Computed values

r²SCAN predicts that Sr5PbSe6 in P-31m, #162 has a harmonic mean of the directional hole effective masses of 0.601 m_e, a polycrystalline shear modulus in the Voigt-Reuss-Hill approximation of 26.57 GPa, a modulus of elasticity (Hill average) of 66.58 GPa, a single-crystal elastic constant C11 of 74.02 GPa and a single-crystal elastic constant C12 of 31.54 GPa. LDA gives Ba2SrPbTe4 in P2/m a harmonic mean of the directional hole effective masses of 0.489 m_e. LDA predicts that tetragonal silicon disulfide (6 GPa) has a harmonic mean of the directional hole effective masses of 0.926 m_e. LDA predicts that KBrCl6 in C2/m, #12 (remark: doubtful) has a harmonic mean of the directional hole effective masses of 1.191 m_e. rVV10 gives CrTeBr in C2/m a harmonic mean of the directional hole effective masses of 0.581 m_e, a polycrystalline shear modulus in the Voigt-Reuss-Hill approximation of 15.16 GPa, a modulus of elasticity (Hill average) of 38.62 GPa, a largest local spin magnetic moment μ_spin of 3.116 Bohr magnetons and a Hill-averaged Poisson ratio of 0.274. r²SCAN gives Au3Sc3S3Te2Se in Cm, #8 a harmonic mean of the directional hole effective masses of 0.555 m_e. PBEsol gives Sr6AsP2At3 in C2/m (+2% uniaxial strain along [100], other dimensions held) (remark: doubtful) a harmonic mean of the directional hole effective masses of 0.595 m_e. PBEsol predicts that Ba2BiAsO2Te3 in Cm, #8 has a harmonic mean of the directional hole effective masses of 0.299 m_e. rev-vdW-DF2 gives Bi6Se4S2Te3 in C2/m, #12 a harmonic mean of the directional hole effective masses of 0.244 m_e and a total-energy difference E − E(ordered Cm) of 0.289 meV/atom. PBEsol predicts that CuTaF6 in P42/mcm (remark: doubtful) has a harmonic mean of the directional hole effective masses of 3.767 m_e. mBJ gives ScSiIO6 in P312, #149 a harmonic mean of the directional hole effective masses of 0.748 m_e and a median energy of optical transitions of 5.523 eV. r²SCAN gives 3R-silver indium oxide (remark: doubtful) a harmonic mean of the directional hole effective masses of 1.196 m_e. vdW-DF-C09 gives Li7TaO6 in R3, #146 (+1.5% [11-20]/[1-100] shear strain) a harmonic mean of the directional hole effective masses of 1.169 m_e, an energy relative to the unstrained structure of 0.320 meV/atom and a shearing stress (τ) of 0.730 GPa. r²SCAN gives Pb5SSe3Te in I4mm a harmonic mean of the directional hole effective masses of 0.264 m_e. r2SCAN+rVV10 gives CsRbNiC2 in P-6m2 (remark: doubtful) a harmonic mean of the directional hole effective masses of 0.733 m_e. r²SCAN gives Sr2InBiO2Te3 in Cm, #8 a harmonic mean of the directional hole effective masses of 0.432 m_e. vdW-DF gives LaCN2Cl in P2_1/m, #11 (remark: doubtful) a harmonic mean of the directional hole effective masses of 4.000 m_e. TASK predicts that C8H4As2 in P2_1/c, #14 has a harmonic mean of the directional hole effective masses of 1.901 m_e. r²SCAN predicts that C7H10Se5 in P1, #1 has a harmonic mean of the directional hole effective masses of 2.070 m_e. r²SCAN predicts that Lu3InO6 in R-3, #148 (remark: doubtful) has a harmonic mean of the directional hole effective masses of 2.668 m_e. HSE06 gives ilmenite-type calcium tin oxide (biaxial ε_∥ = -3%, (0001) plane) (remark: doubtful) a harmonic mean of the directional hole effective masses of 2.077 m_e. LDA gives ordered CuIn0.5Ga0.5O2 in P-6m2, #187 (remark: doubtful) a harmonic mean of the directional hole effective masses of 2.841 m_e. PBEsol gives a 2D slab of ordered W0.5Mo0.5S1.5Se0.5 (ΔL/L_0 = +2% along the in-plane direction orthogonal to a shortest lattice vector, other dimensions clamped) (remark: doubtful) a harmonic mean of the directional hole effective masses of 0.488 m_e. r²SCAN gives NaGaCl3Br in Cc a harmonic mean of the directional hole effective masses of 1.922 m_e and a total-energy difference E − E(ordered P1) of -1.753 meV/atom. LDA predicts that K5AgO2Se in P4/mmm, #123 (remark: doubtful) has a harmonic mean of the directional hole effective masses of 2.081 m_e. r2SCAN+D3(BJ) predicts that C6ClI2N3O6 in C2 (remark: doubtful) has a harmonic mean of the directional hole effective masses of 3.057 m_e. LDA predicts that Ba4ZnO5 in I4 has a harmonic mean of the directional hole effective masses of 1.563 m_e. rVV10 predicts that C2H6N4S2 in P21/c has a harmonic mean of the directional hole effective masses of 2.385 m_e. r2SCAN+D3(BJ) predicts that C8H12S4 in P-1, #2 has a harmonic mean of the directional hole effective masses of 2.012 m_e. rMGGAC predicts that Au2ZnSiSe2Te2 in C2, #5 (remark: doubtful) has a harmonic mean of the directional hole effective masses of 0.743 m_e. PBEsol predicts that Na2Li4Ac2BiSb3 in Cm, #8 has a harmonic mean of the directional hole effective masses of 0.240 m_e. PBEsol gives ordered Ba0.25Sr0.25Ca0.5S2 in P422, #89 a harmonic mean of the directional hole effective masses of 0.466 m_e.